{"formula": "cesium hexachlororuthenate(IV)", "sg": "Fm-3m", "case": "(110) surface plane, slab thickness = 14.3 Å", "xc": "r2SCAN+D3(BJ)", "electron affinity [eV]": 5.76}
{"formula": "Br3LiSn", "sg": "R3c", "case": "tin-site germanium (GeSn), 1 out of 8", "xc": "HSE06+SOC", "calculated widest gap near the Fermi level [eV]": 3.815, "calculated gap between filled and empty levels [eV]": 3.815}
{"formula": "Ta4CN", "sg": "C2/m", "case": "(010) surface, 7.7 Å film", "xc": "r²SCAN", "mean distance to the nearest neighbour [Å]": 2.110, "distance between the film's outermost nuclei [Å]": 6.148, "shortest distance between two atoms [Å]": 2.048}
{"formula": "PdScY", "sg": "P31m", "case": "scandium-site zinc (ZnSc), 1 out of 9", "xc": "HSE06", "density of states within about 0.4 eV of the Fermi level [states/eV per atom]": 0.760}
{"formula": "diiron silicide", "sg": "P-3m1", "case": "iron-site tin (SnFe) (next to 2 Fe and 6 Si), 1 out of 24", "xc": "r²SCAN", "remark": "doubtful: the cells may be in different spin or electronic states, so their differences needn't come from the stated change", "lattice constant a [Å]": 4.014, "lattice constant c [Å]": 4.906, "mean distance from the doped site to its 8 nearest neighbours [Å]": 2.653, "change in volume per atom [%]": 7.459}
{"formula": "HfZr2NbN4", "sg": "I-4m2", "case": "neutral Nb-on-Zr antisite (site 1 of 2), 32-atom cell, from the pure elements", "xc": "r²SCAN", "remark": "doubtful", "formation energy [eV]": 1.53}
{"formula": "La3Cu3Sb4", "sg": "I-43d", "case": "Ge substituting for Sb, 6.25% Ge", "xc": "r²SCAN", "lattice constant a [Å]": 9.870, "change in volume per atom [%]": -0.579}
{"formula": "Ga5HfMg2", "sg": "C2/m", "case": "gallium-site tin (SnGa) (next to 8 Ga and 4 Hf), 1 out of 20", "xc": "r²SCAN", "lattice constant a [Å]": 5.715, "lattice constant b [Å]": 5.708, "lattice constant c [Å]": 9.100, "mean distance from the doped site to its 12 nearest neighbours [Å]": 2.992, "change in volume per atom [%]": 1.878}
{"formula": "V2CrS4Se2", "sg": "P3m1", "xc": "rev-vdW-DF2", "remark": "doubtful: the moment doesn't fit the electron count, so bands are partly filled on this k-mesh", "largest spin moment on one atom [μB]": 0.749}
{"formula": "IrSiSr (100) surface", "sg": "P4/nmm", "case": "slab thickness = 10.2 Å", "xc": "PBEsol", "remark": "doubtful", "density of states within about 0.2 eV of the Fermi level [states/eV per atom]": 0.625}
{"formula": "Co2CuAl3", "sg": "P4/mmm", "case": "(101) surface, 13.4 Å film", "xc": "BLYP", "density of states within about 0.2 eV of the Fermi level [states/eV per atom]": 0.546}
{"formula": "ZrNb2VN4", "sg": "Imm2", "case": "(100) surface, 5.9 Å film", "xc": "r2SCAN+SOC", "remark": "doubtful: it includes the strain energy of another functional's geometry", "surface energy [J/m²]": 2.58}
{"formula": "MgAg2Zn", "sg": "Fm-3m", "case": "Ga substituting for Mg, 1 in 8", "xc": "HSE06", "substitution energy [eV]": 0.53}
{"formula": "Zr3O4", "sg": "Fmmm", "xc": "r²SCAN", "volume [Å³ per atom]": 12.4}
{"formula": "Cd2CsKP2", "sg": "P-3m1", "case": "neutral cesium-site vacancy (VCs), pure-element reservoirs, 24-atom supercell", "xc": "r²SCAN", "remark": "doubtful", "formation energy [eV]": 2.03}
{"formula": "MgPb3Sn2Te6", "sg": "P-1", "case": "S substituting for Te (next to 3 Pb and 3 Sn), 1 in 18", "xc": "r²SCAN", "substitution energy [eV]": -0.18}
{"formula": "Cd2Zn3S3Se2", "sg": "R3m", "case": "(11-20) surface, 6.0 Å film", "xc": "HSE06", "calculated band gap [eV]": 2.84}
{"formula": "Al2HfTa2 (101) surface", "sg": "P4/mbm", "case": "slab thickness = 10.8 Å", "xc": "MACE-MPA-0 (machine-learned potential)", "surface energy [J/m²]": 2.03}
{"formula": "CuPt2", "case": "(0001)-oriented film, about 13 Å thick, with nickel in place of the outermost platinum", "xc": "MS0", "work function [eV]": 5.00}
{"formula": "AuIn2Ti", "sg": "P4/mmm", "case": "indium-site silver (AgIn), 1 out of 16", "xc": "r²SCAN", "lattice constant a [Å]": 4.296, "lattice constant c [Å]": 4.119, "mean distance from the doped site to its 12 nearest neighbours [Å]": 2.968, "change in volume per atom [%]": -0.655}
{"formula": "Ir2Y5", "sg": "C2/c", "xc": "v2-sregTM", "density of states within about 0.4 eV of the Fermi level [states/eV per atom]": 1.001}
{"formula": "FeSiU", "sg": "Pnma", "xc": "HSE03", "density of states within about 0.4 eV of the Fermi level [states/eV per atom]": 1.065}
{"formula": "HfIr2Sc (100) surface", "sg": "I4/mmm", "case": "slab thickness = 4.4 Å", "xc": "PBEsol", "calculated band gap [eV]": 0.00}
{"formula": "Cs2GeCl4Br2", "sg": "I4/mmm", "xc": "r²SCAN", "volume [Å³ per atom]": 32.1}